DD-r²SCAN gives a Ta_{Hf} center in ordered Hf0.5Zr0.5O2 [Pc, No. 7] (total spin moment of 1 μB in the 0 charge state and 2 μB in the -1 charge state) (remark: the host also self-traps holes; such values missed their lab check) an Eem^vert (h⁺ capture, initial q = -1) of 4.52 eV and a vertical photoionization energy for hole emission from charge state 0 of 6.21 eV.

DD-r²SCAN predicts that a Fe_{Ti} center in rutile TiO2 [P4_2/mnm, No. 136] (total spin moment of 4 μB in the 0 charge state and 5 μB in the -1 charge state) (remark: depends on the cell's size; such values missed their lab check) has a vertical emission energy for radiative capture of an electron by the defect in charge state 0 of 1.48 eV.

DD-r²SCAN predicts that the H_{i}-As_{Ga} complex in zinc blende GaAs [F-43m, No. 216] (total magnetic moment 0 μB for q = +1 and 1 μB for q = 0, metastable configuration at q = +1) (remark: one charge is never the lowest (negative U); such values missed their lab check) has a vertical emission energy for radiative capture of an electron by the defect in charge state +1 of 0.63 eV, an E_opt (vertical), electron photoionization to the conduction band from charge 0 of 0.88 eV, an Eem^vert (h⁺ capture, initial q = 0) of 0.47 eV and a vertical photoionization energy for hole emission from charge state +1 of 0.72 eV.

r²SCAN predicts that a Pt_{Al} center in alpha-Al2O3 [R-3c, No. 167] (total spin moment of 0 μB in the +1 charge state and 1 μB in the 0 charge state) (remark: such energies were too low in their lab check) has a vertical emission energy for radiative capture of an electron by the defect in charge state +1 of 2.20 eV, an E_opt (vertical), electron photoionization to the conduction band from charge 0 of 5.28 eV, an Eem^vert (h⁺ capture, initial q = 0) of 1.87 eV and a vertical photoionization energy for hole emission from charge state +1 of 4.95 eV.

HISS gives a Ti_{W} center in 2H-WSe2 (total spin moment of 0 μB in the 0 charge state and 1 μB in the -1 charge state) (remark: the spin is unsure; such values missed their lab check) a vertical emission energy for radiative capture of an electron by the defect in charge state 0 of 1.27 eV, an E_opt (vertical), electron photoionization to the conduction band from charge -1 of 1.39 eV, an Eem^vert (h⁺ capture, initial q = -1) of 0.14 eV and a vertical photoionization energy for hole emission from charge state 0 of 0.26 eV.

r²SCAN predicts that a Hg_{Sn} center in rutile SnO2 (total spin moment of 1 μB in the +1 charge state and 2 μB in the 0 charge state) (remark: one charge would lose its carrier to a band; such energies were too low in their lab check) has a vertical emission energy for radiative capture of an electron by the defect in charge state +1 of 1.04 eV and a vertical photoionization energy for hole emission from charge state +1 of 0.74 eV.

HSE predicts that the V_{N}-Zn_{Ga} complex in hexagonal GaN (total spin moment of 0 μB in the +2 charge state and 1 μB in the +1 charge state) (remark: one charge is never the lowest (negative U); such energies were too low in their lab check) has a vertical emission energy for radiative capture of an electron by the defect in charge state +2 of 1.25 eV, an E_opt (vertical), electron photoionization to the conduction band from charge +1 of 3.12 eV, an Eem^vert (h⁺ capture, initial q = +1) of 0.10 eV and a vertical photoionization energy for hole emission from charge state +2 of 1.96 eV.

r²SCAN predicts that C on La's site in hexagonal La2O3 [P-3m1] (net spin 3 μB at charge +4 and 2 μB at charge +3, in a metastable form at charge +3) (remark: it has rearranged away from the named sites; the same atoms are lower as another defect; the spin is unsure; one charge would lose its carrier to a band; such energies were too low in their lab check) has a vertical emission energy for radiative capture of an electron by the defect in charge state +4 of 3.86 eV.

HISS predicts that F on O's site next to a vacancy of Ga in beta-Ga2O3 [C2/m] (on the Ga site with 4 O neighbours at a mean 1.84 Å and the O site with 3 Ga neighbours at a mean 1.91 Å, net spin 1 μB at charge -1 and 0 μB at charge -2, in a metastable form at charge -2) (remark: the host also self-traps holes; such values missed their lab check) has an Eem^vert (h⁺ capture, initial q = -2) of 1.51 eV and a vertical photoionization energy for hole emission from charge state -1 of 4.34 eV.

r²SCAN gives the Li_{i}-Ti_{Hf} complex in monoclinic HfO2 [P2_1/c, No. 14] (total spin moment of 0 μB in the +1 charge state and 1 μB in the 0 charge state) (remark: such energies were too low in their lab check) a vertical emission energy for radiative capture of an electron by the defect in charge state +1 of 0.75 eV and an E_opt (vertical), electron photoionization to the conduction band from charge 0 of 2.56 eV.

HSE predicts that As on Si's site next to C on O's site in alpha-quartz SiO2 [P3221] (net spin 1 μB at charge +2 and 0 μB at charge +1) (remark: it has rearranged away from the named sites; the same atoms are lower as another defect; such energies were too low in their lab check) has a vertical emission energy for radiative capture of an electron by the defect in charge state +2 of 5.32 eV and a vertical photoionization energy for hole emission from charge state +2 of 2.51 eV.

r²SCAN predicts that the H_{i}-Ti_{Si} complex in 4H-SiC (at the k site of the Si sublattice, magnetization 1 μB (charge state 0) and 0 μB (charge state -1), metastable geometry in charge state 0) (remark: one charge is never the lowest (negative U); such energies were too low in their lab check) has a vertical emission energy for radiative capture of an electron by the defect in charge state 0 of 1.77 eV, an E_opt (vertical), electron photoionization to the conduction band from charge -1 of 2.45 eV, an Eem^vert (h⁺ capture, initial q = -1) of 0.16 eV and a vertical photoionization energy for hole emission from charge state 0 of 0.84 eV.

r²SCAN predicts that the H_{i}-V_{C} complex in cubic diamond (C) (total spin moment of 0 μB in the +1 charge state and 1 μB in the 0 charge state) (remark: may be a broken-symmetry spin state; such energies were too low in their lab check) has a vertical emission energy for radiative capture of an electron by the defect in charge state +1 of 4.02 eV, an E_opt (vertical), electron photoionization to the conduction band from charge 0 of 4.26 eV, an Eem^vert (h⁺ capture, initial q = 0) of 0.10 eV and a vertical photoionization energy for hole emission from charge state +1 of 0.34 eV.

HSE predicts that a vacancy of N next to interstitial H in beta-Si3N4 [P63/m] (on the N site with 3 Si neighbours at a mean 1.73 Å, net spin 0 μB at charge +2 and 1 μB at charge +1) (remark: one charge is never the lowest (negative U); such energies were too low in their lab check) has a vertical emission energy for radiative capture of an electron by the defect in charge state +2 of 2.31 eV, an E_opt (vertical), electron photoionization to the conduction band from charge +1 of 5.04 eV, an Eem^vert (h⁺ capture, initial q = +1) of 0.73 eV and a vertical photoionization energy for hole emission from charge state +2 of 3.46 eV.

DD-r²SCAN gives the Li_{i}-Pt_{Si} complex in diamond cubic Si (total spin moment of 0 μB in the +1 charge state and 1 μB in the 0 charge state) (remark: the spin is unsure; such values missed their lab check) a vertical emission energy for radiative capture of an electron by the defect in charge state +1 of 0.58 eV, an E_opt (vertical), electron photoionization to the conduction band from charge 0 of 0.77 eV, an Eem^vert (h⁺ capture, initial q = 0) of 0.38 eV and a vertical photoionization energy for hole emission from charge state +1 of 0.57 eV.

HSE gives a Cu_{Ga} center in zinc blende GaP (total spin moment of 1 μB in the -1 charge state and 0 μB in the -2 charge state) (remark: such energies were too low in their lab check) a vertical emission energy for radiative capture of an electron by the defect in charge state -1 of 1.31 eV, an E_opt (vertical), electron photoionization to the conduction band from charge -2 of 1.58 eV, an Eem^vert (h⁺ capture, initial q = -2) of 0.68 eV and a vertical photoionization energy for hole emission from charge state -1 of 0.95 eV.

HSE gives a Cu_{Ge} center in argutite (GeO2) (total spin moment of 2 μB in the -1 charge state and 1 μB in the -2 charge state) (remark: such energies were too low in their lab check) a vertical emission energy for radiative capture of an electron by the defect in charge state -1 of 0.43 eV, an E_opt (vertical), electron photoionization to the conduction band from charge -2 of 2.15 eV, an Eem^vert (h⁺ capture, initial q = -2) of 1.62 eV and a vertical photoionization energy for hole emission from charge state -1 of 3.35 eV.

HISS gives a V_{Mg} center in B1 MgO (total spin moment of 3 μB in the +1 charge state and 2 μB in the 0 charge state) (remark: such values missed their lab check) a vertical emission energy for radiative capture of an electron by the defect in charge state +1 of 5.60 eV and a vertical photoionization energy for hole emission from charge state +1 of 2.21 eV.

DD-r²SCAN predicts that a C_{O} center in wurtzite ZnO (total spin moment of 3 μB in the +1 charge state and 2 μB in the 0 charge state) (remark: one charge is never the lowest (negative U); such values missed their lab check) has a vertical emission energy for radiative capture of an electron by the defect in charge state +1 of 0.59 eV, an E_opt (vertical), electron photoionization to the conduction band from charge 0 of 2.36 eV, an Eem^vert (h⁺ capture, initial q = 0) of 0.99 eV and a vertical photoionization energy for hole emission from charge state +1 of 2.76 eV.

HSE gives Mn on Zr's site in monoclinic ZrO2 [P21/c] (net spin 3 μB at charge 0 and 4 μB at charge -1) (remark: the host also self-traps holes; such energies were too low in their lab check) an Eem^vert (h⁺ capture, initial q = -1) of 0.65 eV and a vertical photoionization energy for hole emission from charge state 0 of 3.27 eV.

HISS gives W on In's site next to a vacancy of Ga in InGaZnO4 [P2/m] (with its cations ordered, on the In site with 6 O neighbours at a mean 2.19 Å, net spin 2 μB at charge +2 and 1 μB at charge +1) (remark: such values missed their lab check) a vertical emission energy for radiative capture of an electron by the defect in charge state +2 of 1.36 eV, an E_opt (vertical), electron photoionization to the conduction band from charge +1 of 3.98 eV, an Eem^vert (h⁺ capture, initial q = +1) of 0.07 eV and a vertical photoionization energy for hole emission from charge state +2 of 2.68 eV.

DD-r²SCAN gives a Cr_{Cd} center in zinc blende CdTe [F-43m, No. 216] (total spin moment of 3 μB in the +1 charge state and 4 μB in the 0 charge state) (remark: such values missed their lab check) a vertical emission energy for radiative capture of an electron by the defect in charge state +1 of 1.34 eV and a vertical photoionization energy for hole emission from charge state +1 of 0.46 eV.

r²SCAN predicts that a Cr_{Si} center in orthorhombic Si2N2O [Cmc2_1, No. 36] (total spin moment of 1 μB in the +1 charge state and 2 μB in the 0 charge state) (remark: such energies were too low in their lab check) has a vertical emission energy for radiative capture of an electron by the defect in charge state +1 of 4.27 eV and a vertical photoionization energy for hole emission from charge state +1 of 1.36 eV.

r²SCAN gives the H_{i}-N_{O} complex in c-In2O3 (total magnetic moment 1 μB for q = +1 and 0 μB for q = 0, metastable configuration at q = 0) (remark: one charge is never the lowest (negative U); the host also self-traps holes; such energies were too low in their lab check) an Eem^vert (h⁺ capture, initial q = 0) of 0.13 eV.

HISS gives Ni on Zn's site in ZnTe [F-43m] (net spin 2 μB at charge 0 and 1 μB at charge -1) (remark: such values missed their lab check) a vertical emission energy for radiative capture of an electron by the defect in charge state 0 of 1.41 eV, an E_opt (vertical), electron photoionization to the conduction band from charge -1 of 1.74 eV, an Eem^vert (h⁺ capture, initial q = -1) of 0.89 eV and a vertical photoionization energy for hole emission from charge state 0 of 1.22 eV.